Ti5Pd in Cmmm, (100) surface, 4.4 Å film by PBEsol → density of states N(E) averaged over approximately EF ± 0.2 eV 2.004 states/eV per atom
CoNi2Cu in I4/mmm by PBEsol → density of states N(E) averaged over approximately EF ± 0.2 eV 1.132 states/eV per atom, ⟨vF⟩ 2.539 10⁵ m/s, spin polarization near EF -70.49 %, largest single-site spin moment (m_max) 1.657 Bohr magnetons
IrNi5Zn4 in #123 by PBEsol → density of states N(E) averaged over approximately EF ± 0.2 eV 0.610 states/eV per atom, Voigt–Reuss–Hill shear modulus 86.58 GPa, polycrystalline Young's modulus (Hill) 226.0 GPa, second-order elastic constant C11 314.9 GPa, second-order elastic constant C12 113.4 GPa, second-order elastic constant C13 164.8 GPa
TaRuSi (010) in #11, 3.7 Å thick by r²SCAN+SOC → density of states N(E) averaged over approximately EF ± 0.2 eV 0.736 states/eV per atom
Nb2MoGa2 (100) in #127, 13.5 Å thick by HSE06 → density of states N(E) averaged over approximately EF ± 0.2 eV 0.444 states/eV per atom
Ag2GeTe3 in #44 by r²SCAN → density of states N(E) averaged over approximately EF ± 0.2 eV 0.176 states/eV per atom
Ni4Cu4Zn in I4/mmm, (001) surface, 5.3 Å film by r²SCAN → density of states N(E) averaged over approximately EF ± 0.2 eV 1.232 states/eV per atom
dicobalt germanide (Co2Ge) in #62, (100)-oriented surface, 7.4 Å thick by r²SCAN → density of states N(E) averaged over approximately EF ± 0.2 eV 0.763 states/eV per atom, spin polarization near EF -50.19 %, largest single-site spin moment (m_max) 2.015 Bohr magnetons
CoAu5In4 in #8 by HSE06 → density of states N(E) averaged over approximately EF ± 0.2 eV 0.332 states/eV per atom
CoNi2Al4 in #166 by rev-vdW-DF2 → density of states N(E) averaged over approximately EF ± 0.2 eV 0.277 states/eV per atom
VWAl (11-20) in #156, 10.8 Å thick by r²SCAN → density of states N(E) averaged over approximately EF ± 0.2 eV 0.759 states/eV per atom
antimony monophosphide (SbP) in #2, nanosheet, thickness of 4 layers by r²SCAN → density of states N(E) averaged over approximately EF ± 0.2 eV 0.148 states/eV per atom
In2Sb2Se3Te3 in #1, nanosheet, 1-layer by PBEsol+D3(BJ) → density of states N(E) averaged over approximately EF ± 0.2 eV 0.352 states/eV per atom
Ta2Mo2C3 (010) in #12, 7.7 Å thick by r²SCAN → density of states N(E) averaged over approximately EF ± 0.2 eV 0.494 states/eV per atom
BaPdGe3, (100) film, about 9 Å thick by vdW-DF3-opt2 (remark: doubtful) → density of states N(E) averaged over approximately EF ± 0.2 eV 0.401 states/eV per atom
NbMo2Se4Te2 in #8 by HSE06+D3(BJ) → density of states N(E) averaged over approximately EF ± 0.2 eV 0.410 states/eV per atom
LaPdGa4 (110) in #63, 12.5 Å thick by BEEF-vdW (remark: doubtful) → density of states N(E) averaged over approximately EF ± 0.2 eV 0.414 states/eV per atom
SrMnPdAs2 in #119 by r²SCAN → density of states N(E) averaged over approximately EF ± 0.2 eV 0.436 states/eV per atom, spin polarization near EF -14.88 %, Voigt–Reuss–Hill shear modulus 25.99 GPa, polycrystalline Young's modulus (Hill) 68.40 GPa, second-order elastic constant C11 126.2 GPa, second-order elastic constant C12 32.35 GPa
Hf2IrPd in Cmcm by N12 → density of states N(E) averaged over approximately EF ± 0.2 eV 0.694 states/eV per atom
Sc6IrSb2 (10-10) in #189, 6.6 Å thick by rMS-RPBEl → density of states N(E) averaged over approximately EF ± 0.2 eV 1.055 states/eV per atom
rock-salt thulium monosulphide (001), 5.5 Å thick by PBEsol+SOC (remark: doubtful: the average over energy may be far from the value at the Fermi level itself, and can even change the other way) → density of states N(E) averaged over approximately EF ± 0.2 eV 4.542 states/eV per atom
Nb5Cr4Fe (110) in #123, 8.6 Å thick by PBEsol → density of states N(E) averaged over approximately EF ± 0.2 eV 1.110 states/eV per atom, spin polarization near EF -0.57 %, largest single-site spin moment (m_max) 1.044 Bohr magnetons
LaAgZn2 in #225 by HSE06 → density of states N(E) averaged over approximately EF ± 0.2 eV 0.324 states/eV per atom, ⟨vF⟩ 5.410 10⁵ m/s
FeZn in P4/mmm, (110) surface, 8.9 Å film by r²SCAN → density of states N(E) averaged over approximately EF ± 0.2 eV 0.607 states/eV per atom, spin polarization near EF -44.24 %, largest single-site spin moment (m_max) 2.973 Bohr magnetons